Calculated properties

According to r2SCAN+rVV10 with the RPA's correction, a neutral In monovacancy in InAlSb2 in P-4m2 has an energy of a vacancy of In with the RPA's correction of 3.25 eV.